DFT results

formula & symmetry & system & theory & remark & result \\
\hline
SiGeN$_2$O & Cm, monoclinic & (2+2) SL & LDA & doubtful & hole mass (harmonic mean over directions) 2.691 m_e \\
ordered ZnTe$_{0.25}$S$_{0.25}$Se$_{0.5}$ & P3m1, trigonal & (1+1) SL & rev-vdW-DF2 & - & hole mass (harmonic mean over directions) 0.236 m_e \\
Na2Mg2SbAs & Pccm & 2 + 2 superlattice & PBEsol & doubtful & hole mass (harmonic mean over directions) 0.250 m_e \\
Al2B2N2AsP & P3m1 & 2 + 2 superlattice & RPBE & - & hole mass (harmonic mean over directions) 0.329 m_e \\
InGa2AlAs2P2 & Pm & 1 + 1 superlattice & PBE & - & hole mass (harmonic mean over directions) 0.167 m_e \\
CsSnIClBr & Pmmm, orthorhombic & (1+1) SL & MS2 & - & hole mass (harmonic mean over directions) 0.046 m_e \\
calcite-type cadmium(II) carbonate & - & - & PBEsol & - & hole mass (harmonic mean over directions) 1.615 m_e \\
ordered ScTa$_{0.5}$Nb$_{0.5}$O$_4$ & Cmmm, orthorhombic & (1+1) SL & PBE & - & hole mass (harmonic mean over directions) 2.167 m_e; shear modulus (Hill average) 92.15 GPa; Young's modulus (Hill average) 237.0 GPa \\
ordered NaSbS$_{1.5}$Te$_{0.5}$ & Cm, monoclinic & - & MS2 & doubtful & hole mass (harmonic mean over directions) 0.676 m_e \\
lithium aluminum disulfide (LiAlS$_2$) & P3m1, trigonal & - & PBEsol & doubtful & hole mass (harmonic mean over directions) 0.942 m_e \\
CdAlGaS$_4$ & I$\bar{4}$, tetragonal & (1+1) SL & PBEsol & doubtful & hole mass (harmonic mean over directions) 1.912 m_e \\
PbMgSe2 & P63mc & - & MS2 & - & hole mass (harmonic mean over directions) 0.560 m_e \\
ordered Sn$_{0.25}$Si$_{0.5}$Ge$_{0.25}$O$_2$ & P$\bar{4}$m2, tetragonal & (1+1) SL & PBE+D3(BJ) & doubtful & hole mass (harmonic mean over directions) 2.602 m_e \\
ordered Ga$_{0.5}$Al$_{0.5}$As$_{0.5}$P$_{0.5}$ & P$\bar{4}$m2, tetragonal & (2+2) SL & PBEsol & - & hole mass (harmonic mean over directions) 0.213 m_e \\
ordered Na$_{0.5}$Li$_{0.5}$BiTe$_2$ & I$\bar{4}$m2, tetragonal & (1+1) SL & r2SCAN & doubtful & hole mass (harmonic mean over directions) 0.615 m_e \\
rock-salt strontium monoselenide & Fm$\bar{3}$m, cubic & - & r2SCAN+D3(BJ) & - & hole mass (harmonic mean over directions) 0.468 m_e \\